Relaxed structures from a DFT study of a neutral Se atom on P's site in clean GaP(110)

They can include metastable forms and reference structures, such as a clean host or a free molecule. Learned potentials proposed many of the starting structures, and made any amorphous part.

A slab (Ga54H12P53Se, net moment 1 μB), relaxed in r2SCAN+rVV10 with the first 24 atoms held:
120
Lattice="11.5332 0 0 0 10.8736 0 0 0 30" pbc="T T F"
H 1.922 3.625 6
H 5.767 3.625 6
H 9.611 3.625 6
H 1.922 9.062 6
H 5.767 9.062 6
H 9.611 9.062 6
H 0 0.534 6.114
H 3.844 0.534 6.114
H 7.689 0.534 6.114
H 0 5.97 6.114
H 3.844 5.97 6.114
H 7.689 5.97 6.114
P 0 1.359 7.282
P 3.844 1.359 7.282
P 7.689 1.359 7.282
Ga 1.922 2.718 7.282
Ga 5.767 2.718 7.282
Ga 9.611 2.718 7.282
P 0 6.796 7.282
P 3.844 6.796 7.282
P 7.689 6.796 7.282
Ga 1.922 8.155 7.282
Ga 5.767 8.155 7.282
Ga 9.611 8.155 7.282
P 1.922 4.008 9.223
P 5.767 4.008 9.222
P 9.611 4.008 9.223
Ga 0 5.367 9.167
Ga 3.845 5.367 9.168
Ga 7.689 5.367 9.168
P 1.922 9.445 9.223
P 5.767 9.445 9.223
P 9.611 9.445 9.223
Ga 0 10.804 9.168
Ga 3.844 10.803 9.167
Ga 7.689 10.804 9.168
P 0 1.287 11.103
P 3.845 1.286 11.102
P 7.689 1.286 11.103
Ga 1.922 2.646 11.132
Ga 5.767 2.646 11.13
Ga 9.611 2.646 11.133
P 0 6.723 11.102
P 3.844 6.723 11.103
P 7.689 6.723 11.102
Ga 1.922 8.082 11.132
Ga 5.767 8.083 11.133
Ga 9.611 8.083 11.132
P 1.923 4.007 13.046
P 5.767 4.007 13.043
P 9.611 4.006 13.048
Ga -0.001 5.365 13.032
Ga 3.846 5.366 13.033
Ga 7.689 5.366 13.032
P 1.922 9.444 13.046
P 5.767 9.443 13.048
P 9.611 9.444 13.046
Ga 0 10.803 13.033
Ga 3.845 10.802 13.031
Ga 7.689 10.803 13.034
P 0 1.287 14.962
P 3.845 1.287 14.958
P 7.688 1.285 14.963
Ga 1.923 2.645 14.961
Ga 5.768 2.648 14.961
Ga 9.609 2.644 14.966
P -0.001 6.723 14.959
P 3.845 6.723 14.962
P 7.689 6.723 14.96
Ga 1.922 8.081 14.961
Ga 5.767 8.082 14.965
Ga 9.611 8.083 14.962
P 1.923 4.014 16.874
P 5.767 4.006 16.877
P 9.609 4.009 16.881
Ga 3.852 5.37 16.895
Ga 7.685 5.37 16.891
Ga 11.529 5.368 16.888
P 1.921 9.444 16.879
P 5.768 9.446 16.883
P 9.611 9.447 16.877
Ga 0 10.806 16.893
Ga 3.845 10.803 16.885
Ga 7.69 10.809 16.899
P 3.848 1.295 18.81
P 7.689 1.281 18.831
P 11.529 1.276 18.83
Ga 1.913 2.644 18.776
Ga 9.607 2.65 18.795
Ga 5.781 2.657 18.807
P 3.848 6.711 18.834
P 7.693 6.713 18.826
P 11.527 6.706 18.824
Ga 1.919 8.066 18.78
Ga 5.773 8.082 18.793
Ga 9.61 8.085 18.788
P 1.934 4.041 20.699
P 5.776 3.988 20.732
P 9.605 4.008 20.739
P 1.911 9.444 20.715
P 5.788 9.466 20.734
P 9.591 9.465 20.718
Ga 3.847 10.768 20.704
Ga 7.683 0.008 20.84
Ga 3.892 5.378 20.815
Ga 7.671 5.374 20.799
Ga 11.52 5.38 20.806
Ga 11.522 10.806 20.8
Ga 1.783 2.318 22.208
Ga 1.928 7.693 22.238
Ga 9.608 7.712 22.233
Ga 9.584 2.256 22.275
Ga 5.772 7.705 22.252
Ga 5.93 2.701 22.723
Se 3.828 1.199 22.79
P 7.694 1.129 22.901
P 11.51 1.109 22.875
P 3.849 6.574 22.864
P 7.693 6.571 22.852
P 11.531 6.577 22.852

A slab (Ga54H12P53Se, net moment 1 μB), relaxed in r2SCAN+rVV10 with the first 24 atoms held:
120
Lattice="11.5332 0 0 0 10.8736 0 0 0 30" pbc="T T F"
H 1.922 3.625 6
H 5.767 3.625 6
H 9.611 3.625 6
H 1.922 9.062 6
H 5.767 9.062 6
H 9.611 9.062 6
H 0 0.534 6.114
H 3.844 0.534 6.114
H 7.689 0.534 6.114
H 0 5.97 6.114
H 3.844 5.97 6.114
H 7.689 5.97 6.114
P 0 1.359 7.282
P 3.844 1.359 7.282
P 7.689 1.359 7.282
Ga 1.922 2.718 7.282
Ga 5.767 2.718 7.282
Ga 9.611 2.718 7.282
P 0 6.796 7.282
P 3.844 6.796 7.282
P 7.689 6.796 7.282
Ga 1.922 8.155 7.282
Ga 5.767 8.155 7.282
Ga 9.611 8.155 7.282
P 1.922 4.008 9.223
P 5.767 4.008 9.221
P 9.611 4.008 9.223
Ga 0 5.367 9.168
Ga 3.844 5.367 9.167
Ga 7.689 5.367 9.167
P 1.922 9.445 9.223
P 5.767 9.445 9.223
P 9.611 9.445 9.223
Ga 0 10.804 9.168
Ga 3.844 10.804 9.168
Ga 7.689 10.804 9.168
P 0 1.286 11.103
P 3.844 1.286 11.103
P 7.689 1.286 11.103
Ga 1.922 2.646 11.133
Ga 5.767 2.645 11.128
Ga 9.611 2.646 11.133
P 0 6.722 11.103
P 3.844 6.723 11.102
P 7.689 6.723 11.102
Ga 1.922 8.083 11.132
Ga 5.767 8.083 11.133
Ga 9.611 8.083 11.132
P 1.922 4.006 13.048
P 5.767 4.007 13.041
P 9.611 4.006 13.048
Ga 0 5.365 13.033
Ga 3.844 5.365 13.031
Ga 7.69 5.365 13.031
P 1.922 9.444 13.046
P 5.767 9.444 13.048
P 9.611 9.444 13.046
Ga 0 10.803 13.033
Ga 3.844 10.802 13.033
Ga 7.689 10.802 13.034
P 0 1.284 14.963
P 3.843 1.284 14.964
P 7.69 1.284 14.964
Ga 1.922 2.644 14.964
Ga 5.767 2.642 14.95
Ga 9.611 2.644 14.964
P 0 6.723 14.961
P 3.844 6.724 14.958
P 7.689 6.724 14.959
Ga 1.92 8.083 14.962
Ga 5.767 8.083 14.964
Ga 9.613 8.083 14.962
P 1.919 4.009 16.88
P 5.767 4.017 16.859
P 9.614 4.008 16.88
Ga 0 5.372 16.895
Ga 3.838 5.367 16.886
Ga 7.695 5.367 16.886
P 1.918 9.442 16.881
P 5.767 9.449 16.88
P 9.615 9.442 16.881
Ga 0 10.81 16.9
Ga 3.839 10.802 16.899
Ga 7.695 10.802 16.899
Ga 5.767 2.576 18.697
P 0 1.275 18.836
P 3.83 1.271 18.839
P 7.703 1.271 18.839
Ga 1.916 2.651 18.794
Ga 9.618 2.651 18.794
P 0 6.699 18.837
P 3.847 6.721 18.813
P 7.686 6.721 18.813
Ga 1.912 8.083 18.795
Ga 5.767 8.101 18.8
Ga 9.621 8.083 18.795
P 1.918 3.996 20.747
Se 5.767 3.963 20.748
P 9.615 3.996 20.747
P 1.931 9.467 20.713
P 5.767 9.48 20.727
P 9.602 9.467 20.714
Ga 0 5.375 20.828
Ga 3.769 5.443 20.804
Ga 7.765 5.443 20.804
Ga 0 10.813 20.82
Ga 3.853 10.855 20.855
Ga 7.679 10.856 20.855
Ga 1.912 7.73 22.241
Ga 5.767 7.727 22.237
Ga 9.621 7.73 22.241
Ga 1.934 2.241 22.298
Ga 9.6 2.241 22.298
P 0 1.123 22.868
P 3.815 1.094 22.905
P 7.719 1.095 22.905
Ga 5.767 2.439 22.891
P 0 6.589 22.868
P 3.845 6.586 22.856
P 7.689 6.587 22.856

A slab (Ga54H12P53Se, net moment 1 μB), relaxed in r2SCAN+rVV10 with the first 24 atoms held:
120
Lattice="11.5332 0 0 0 10.8736 0 0 0 30" pbc="T T F"
H 1.922 3.625 6
H 5.767 3.625 6
H 9.611 3.625 6
H 1.922 9.062 6
H 5.767 9.062 6
H 9.611 9.062 6
H 0 0.534 6.114
H 3.844 0.534 6.114
H 7.689 0.534 6.114
H 0 5.97 6.114
H 3.844 5.97 6.114
H 7.689 5.97 6.114
P 0 1.359 7.282
P 3.844 1.359 7.282
P 7.689 1.359 7.282
Ga 1.922 2.718 7.282
Ga 5.767 2.718 7.282
Ga 9.611 2.718 7.282
P 0 6.796 7.282
P 3.844 6.796 7.282
P 7.689 6.796 7.282
Ga 1.922 8.155 7.282
Ga 5.767 8.155 7.282
Ga 9.611 8.155 7.282
P 1.922 4.008 9.222
P 5.767 4.008 9.222
P 9.611 4.008 9.223
Ga 0 5.367 9.168
Ga 3.844 5.367 9.168
Ga 7.689 5.367 9.168
P 1.922 9.444 9.223
P 5.767 9.444 9.223
P 9.611 9.444 9.223
Ga 0 10.804 9.168
Ga 3.844 10.802 9.166
Ga 7.689 10.804 9.168
P 0 1.286 11.103
P 3.844 1.288 11.098
P 7.689 1.286 11.103
Ga 1.921 2.647 11.131
Ga 5.768 2.647 11.131
Ga 9.611 2.646 11.132
P 0 6.723 11.103
P 3.844 6.723 11.104
P 7.689 6.723 11.103
Ga 1.922 8.082 11.132
Ga 5.767 8.082 11.132
Ga 9.611 8.083 11.132
P 1.921 4.007 13.045
P 5.767 4.007 13.045
P 9.611 4.006 13.046
Ga 3.844 5.366 13.036
Ga 7.691 5.366 13.034
Ga 11.531 5.366 13.034
P 1.921 9.443 13.047
P 5.768 9.443 13.047
P 9.611 9.443 13.046
Ga 3.844 10.798 13.02
Ga 7.69 10.802 13.033
Ga 11.532 10.802 13.033
P 3.844 1.299 14.944
P 7.694 1.284 14.962
P 11.528 1.284 14.962
Ga 1.909 2.645 14.959
Ga 5.78 2.645 14.959
Ga 9.611 2.652 14.967
P 3.844 6.722 14.964
P 7.693 6.722 14.962
P 11.529 6.722 14.962
Ga 1.918 8.076 14.96
Ga 5.77 8.076 14.96
Ga 9.611 8.087 14.966
Ga 3.844 10.726 16.782
P 1.921 4.02 16.864
P 5.768 4.02 16.864
P 9.611 4.007 16.884
Ga 3.844 5.38 16.906
Ga 7.698 5.382 16.903
Ga 11.524 5.381 16.903
P 1.905 9.432 16.886
P 5.784 9.432 16.886
P 9.611 9.441 16.885
Ga 7.697 10.809 16.895
Ga 11.525 10.809 16.895
P 7.702 1.249 18.847
P 11.52 1.249 18.847
Se 3.844 1.258 18.847
Ga 9.611 2.64 18.802
Ga 1.8 2.722 18.802
Ga 5.889 2.722 18.802
P -0.001 6.707 18.845
P 3.844 6.703 18.844
P 7.69 6.707 18.845
Ga 1.925 8.063 18.809
Ga 5.764 8.063 18.809
Ga 9.611 8.075 18.807
P 1.921 4.013 20.744
P 5.768 4.013 20.744
P 9.611 4.002 20.725
P 1.9 9.423 20.743
P 5.789 9.423 20.743
P 9.611 9.439 20.733
Ga 3.845 5.391 20.837
Ga 7.699 5.389 20.841
Ga 11.523 5.389 20.841
Ga 7.698 10.824 20.863
Ga 11.524 10.823 20.863
Ga 3.844 10.689 21.04
Ga 1.902 2.225 22.224
Ga 5.788 2.226 22.224
Ga 9.611 2.243 22.235
Ga 1.911 7.642 22.241
Ga 5.778 7.642 22.241
Ga 9.611 7.668 22.235
P 7.697 1.136 22.9
P 11.525 1.136 22.9
P 3.845 1.179 22.919
P 3.845 6.558 22.887
P 7.7 6.554 22.893
P 11.522 6.554 22.893

A slab (Ga54H12P53Se, net moment 1 μB), relaxed in r2SCAN+rVV10 with the first 24 atoms held:
120
Lattice="11.5332 0 0 0 10.8736 0 0 0 30" pbc="T T F"
H 1.922 3.625 6
H 5.767 3.625 6
H 9.611 3.625 6
H 1.922 9.062 6
H 5.767 9.062 6
H 9.611 9.062 6
H 0 0.534 6.114
H 3.844 0.534 6.114
H 7.689 0.534 6.114
H 0 5.97 6.114
H 3.844 5.97 6.114
H 7.689 5.97 6.114
P 0 1.359 7.282
P 3.844 1.359 7.282
P 7.689 1.359 7.282
Ga 1.922 2.718 7.282
Ga 5.767 2.718 7.282
Ga 9.611 2.718 7.282
P 0 6.796 7.282
P 3.844 6.796 7.282
P 7.689 6.796 7.282
Ga 1.922 8.155 7.282
Ga 5.767 8.155 7.282
Ga 9.611 8.155 7.282
P 1.922 4.008 9.223
P 5.767 4.009 9.22
P 9.611 4.008 9.223
Ga 0 5.367 9.168
Ga 3.844 5.368 9.168
Ga 7.689 5.367 9.168
P 1.922 9.444 9.223
P 5.767 9.444 9.224
P 9.611 9.444 9.223
Ga 0 10.804 9.168
Ga 3.844 10.803 9.166
Ga 7.689 10.803 9.168
P 0 1.287 11.103
P 3.845 1.288 11.099
P 7.689 1.286 11.103
Ga 1.921 2.647 11.133
Ga 5.768 2.647 11.128
Ga 9.611 2.647 11.134
P 0 6.722 11.103
P 3.844 6.723 11.104
P 7.689 6.723 11.103
Ga 1.922 8.082 11.133
Ga 5.767 8.082 11.134
Ga 9.611 8.083 11.133
P 1.922 4.007 13.048
P 5.767 4.007 13.041
P 9.611 4.006 13.049
Ga 3.845 5.366 13.035
Ga 7.69 5.367 13.034
Ga 11.531 5.366 13.034
P 1.92 9.444 13.047
P 5.768 9.443 13.05
P 9.612 9.444 13.046
Ga 3.844 10.799 13.022
Ga 7.69 10.803 13.033
Ga 11.532 10.804 13.033
P 3.845 1.297 14.945
P 7.693 1.283 14.963
P 11.528 1.285 14.964
Ga 1.911 2.644 14.964
Ga 5.78 2.647 14.956
Ga 9.609 2.651 14.971
P 3.844 6.723 14.963
P 7.694 6.724 14.961
P 11.529 6.723 14.962
Ga 1.918 8.077 14.961
Ga 5.77 8.077 14.965
Ga 9.611 8.089 14.968
Ga 3.844 10.733 16.794
P 1.924 4.02 16.87
P 5.768 4.019 16.858
P 9.608 4.008 16.888
Ga 3.851 5.382 16.905
Ga 7.692 5.383 16.903
Ga 11.524 5.376 16.9
P 1.906 9.431 16.89
P 5.783 9.435 16.892
P 9.611 9.441 16.89
Ga 7.697 10.815 16.905
Ga 11.525 10.81 16.9
P 11.521 1.254 18.85
Ga 9.609 2.649 18.811
Ga 1.805 2.726 18.81
Ga 5.892 2.748 18.822
P 3.85 6.705 18.844
P 7.685 6.71 18.846
P 11.532 6.7 18.838
Ga 1.926 8.061 18.808
Ga 5.763 8.083 18.822
Ga 9.611 8.075 18.809
Se 3.85 1.271 18.85
P 7.697 1.263 18.85
P 9.605 4.003 20.744
P 1.913 9.436 20.733
P 9.596 9.455 20.726
P 1.929 4.012 20.762
P 5.769 3.978 20.779
Ga 3.875 5.362 20.825
Ga 7.671 5.362 20.83
Ga 11.524 5.366 20.83
P 5.786 9.465 20.754
Ga 7.69 0 20.89
Ga 11.524 10.803 20.857
Ga 3.844 10.739 21.068
Ga 1.915 7.672 22.246
Ga 9.609 7.697 22.238
Ga 1.921 2.232 22.283
Ga 9.596 2.247 22.287
Ga 5.779 7.687 22.261
Ga 5.795 2.514 22.647
P 7.693 1.15 22.914
P 11.528 1.128 22.885
P 3.853 1.198 22.938
P 3.847 6.564 22.867
P 7.699 6.561 22.875
P 11.524 6.561 22.874

A slab (Ga54H12P53Se, net moment 1 μB), relaxed in r2SCAN+rVV10 with the first 24 atoms held:
120
Lattice="11.5332 0 0 0 10.8736 0 0 0 30" pbc="T T F"
H 1.922 3.625 6
H 5.767 3.625 6
H 9.611 3.625 6
H 1.922 9.062 6
H 5.767 9.062 6
H 9.611 9.062 6
H 0 0.534 6.114
H 3.844 0.534 6.114
H 7.689 0.534 6.114
H 0 5.97 6.114
H 3.844 5.97 6.114
H 7.689 5.97 6.114
P 0 1.359 7.282
P 3.844 1.359 7.282
P 7.689 1.359 7.282
Ga 1.922 2.718 7.282
Ga 5.767 2.718 7.282
Ga 9.611 2.718 7.282
P 0 6.796 7.282
P 3.844 6.796 7.282
P 7.689 6.796 7.282
Ga 1.922 8.155 7.282
Ga 5.767 8.155 7.282
Ga 9.611 8.155 7.282
P 1.922 4.008 9.222
P 5.767 4.011 9.22
P 9.611 4.008 9.222
Ga 0 5.367 9.168
Ga 3.843 5.368 9.168
Ga 7.69 5.368 9.168
P 1.922 9.444 9.223
P 5.767 9.444 9.224
P 9.611 9.444 9.223
Ga 0 10.804 9.168
Ga 3.844 10.803 9.168
Ga 7.689 10.803 9.168
P 0 1.287 11.102
P 3.844 1.285 11.104
P 7.69 1.285 11.104
Ga 1.921 2.646 11.131
Ga 5.767 2.643 11.122
Ga 9.612 2.646 11.131
P 0 6.722 11.103
P 3.844 6.724 11.104
P 7.689 6.724 11.104
Ga 1.92 8.083 11.134
Ga 5.767 8.083 11.135
Ga 9.613 8.083 11.134
P 1.918 4.004 13.046
P 5.767 4.016 13.033
P 9.615 4.004 13.046
Ga 0 5.371 13.038
Ga 3.833 5.365 13.032
Ga 7.701 5.365 13.032
P 1.917 9.443 13.046
P 5.767 9.442 13.049
P 9.616 9.443 13.046
Ga 0 10.809 13.037
Ga 3.84 10.796 13.032
Ga 7.693 10.796 13.032
Ga 5.767 2.561 14.855
P 3.842 6.735 14.95
P 7.691 6.735 14.95
P 0 1.281 14.971
P 3.827 1.27 14.972
P 7.707 1.27 14.972
Ga 1.915 2.648 14.964
Ga 9.618 2.648 14.964
P 0 6.72 14.968
Ga 1.911 8.094 14.971
Ga 5.767 8.095 14.977
Ga 9.622 8.094 14.971
P 1.909 3.991 16.889
Se 5.767 4.004 16.889
P 9.624 3.991 16.889
Ga 0 5.376 16.913
Ga 3.72 5.463 16.91
Ga 7.813 5.463 16.91
P 1.919 9.44 16.892
P 5.767 9.441 16.892
P 9.614 9.44 16.892
Ga 0 10.806 16.916
Ga 3.843 10.794 16.919
Ga 7.69 10.794 16.919
Ga 1.915 2.634 18.823
Ga 9.619 2.634 18.823
P 0 6.698 18.849
Ga 1.912 8.076 18.818
Ga 5.767 8.082 18.817
Ga 9.621 8.076 18.818
P 3.821 1.246 18.857
P 7.713 1.246 18.856
P 0 1.262 18.851
P 3.845 6.712 18.867
P 7.688 6.712 18.867
Ga 5.767 2.52 18.97
P 1.92 3.999 20.739
P 9.613 3.999 20.739
P 1.918 9.436 20.74
P 5.767 9.446 20.739
P 9.615 9.436 20.74
P 5.767 4.007 20.761
Ga 0 5.371 20.845
Ga 0 10.812 20.85
Ga 3.836 5.369 20.855
Ga 7.697 5.369 20.855
Ga 3.838 10.809 20.87
Ga 7.695 10.809 20.869
Ga 1.921 2.23 22.248
Ga 9.612 2.23 22.248
Ga 1.916 7.665 22.24
Ga 5.767 7.666 22.231
Ga 9.617 7.665 22.24
Ga 5.767 2.221 22.255
P 0 1.125 22.888
P 3.838 1.131 22.9
P 7.695 1.13 22.9
P 0 6.553 22.889
P 3.842 6.565 22.884
P 7.691 6.565 22.884

A slab (Ga54H12P53Se, net moment 1 μB), relaxed in r2SCAN+rVV10 with the first 24 atoms held:
120
Lattice="11.5332 0 0 0 10.8736 0 0 0 30" pbc="T T F"
H 1.922 3.625 6
H 5.767 3.625 6
H 9.611 3.625 6
H 1.922 9.062 6
H 5.767 9.062 6
H 9.611 9.062 6
H 0 0.534 6.114
H 3.844 0.534 6.114
H 7.689 0.534 6.114
H 0 5.97 6.114
H 3.844 5.97 6.114
H 7.689 5.97 6.114
P 0 1.359 7.282
P 3.844 1.359 7.282
P 7.689 1.359 7.282
Ga 1.922 2.718 7.282
Ga 5.767 2.718 7.282
Ga 9.611 2.718 7.282
P 0 6.796 7.282
P 3.844 6.796 7.282
P 7.689 6.796 7.282
Ga 1.922 8.155 7.282
Ga 5.767 8.155 7.282
Ga 9.611 8.155 7.282
P 1.918 4.006 9.223
P 5.767 4.022 9.216
P 9.616 4.006 9.223
Ga 0 5.374 9.173
Ga 3.83 5.368 9.168
Ga 7.703 5.368 9.168
P 1.918 9.443 9.222
P 5.767 9.443 9.224
P 9.616 9.443 9.222
Ga 0 10.809 9.171
Ga 3.84 10.796 9.165
Ga 7.693 10.796 9.165
Ga 5.767 2.558 11.028
P 0 1.28 11.111
P 3.825 1.269 11.111
P 7.708 1.269 11.111
Ga 1.914 2.649 11.135
Ga 9.62 2.649 11.135
P 0 6.72 11.11
P 3.842 6.736 11.093
P 7.691 6.736 11.093
Ga 1.91 8.095 11.143
Ga 5.767 8.095 11.147
Ga 9.623 8.095 11.143
P 1.908 3.984 13.061
Se 5.767 3.999 13.062
P 9.625 3.984 13.061
Ga 0 5.374 13.056
Ga 3.714 5.46 13.054
Ga 7.819 5.46 13.054
P 1.919 9.437 13.061
P 5.767 9.437 13.06
P 9.615 9.437 13.061
Ga 0 10.805 13.057
Ga 3.843 10.789 13.057
Ga 7.69 10.789 13.057
P 0 1.276 14.981
P 3.823 1.261 14.983
P 7.711 1.261 14.983
Ga 1.914 2.641 15.006
Ga 9.62 2.641 15.006
P 0 6.713 14.982
P 3.843 6.727 14.999
P 7.69 6.727 14.999
Ga 1.911 8.084 14.996
Ga 5.767 8.086 14.992
Ga 9.622 8.084 14.996
Ga 5.767 2.534 15.135
P 1.917 3.997 16.905
P 5.767 4.011 16.92
P 9.616 3.997 16.905
Ga 0 5.364 16.933
Ga 3.832 5.358 16.94
Ga 7.702 5.358 16.94
P 1.916 9.432 16.904
P 5.767 9.434 16.901
P 9.617 9.432 16.904
Ga 0 10.8 16.934
Ga 3.839 10.785 16.943
Ga 7.695 10.785 16.943
Ga 1.921 2.62 18.829
Ga 5.767 2.616 18.84
Ga 9.612 2.62 18.829
Ga 1.919 8.056 18.827
Ga 5.767 8.056 18.823
Ga 9.614 8.056 18.827
P 0 1.258 18.858
P 3.843 1.257 18.858
P 7.69 1.257 18.858
P 0 6.693 18.86
P 3.843 6.695 18.858
P 7.69 6.695 18.858
P 1.922 3.996 20.74
P 5.767 3.999 20.744
P 9.611 3.996 20.74
P 1.922 9.433 20.738
P 5.767 9.433 20.735
P 9.611 9.433 20.738
Ga 0 5.366 20.856
Ga 3.842 5.367 20.856
Ga 7.691 5.367 20.856
Ga 0 10.802 20.854
Ga 3.844 10.801 20.854
Ga 7.689 10.801 20.854
Ga 1.923 2.223 22.242
Ga 5.767 2.223 22.245
Ga 9.611 2.223 22.241
Ga 1.922 7.663 22.242
Ga 5.767 7.663 22.241
Ga 9.611 7.663 22.242
P 0 1.121 22.889
P 3.845 1.12 22.889
P 7.689 1.12 22.889
P 0 6.561 22.889
P 3.845 6.562 22.889
P 7.688 6.562 22.889
